Crystal; Symmetry; System; Functional; V/N [A^3/atom]
In4HgSeTeS; P2/m; 3 + 3 superlattice; DFT (PBEsol); 25.2
HfAuIn; F-43m; -; DFT (PBEsol); 21.7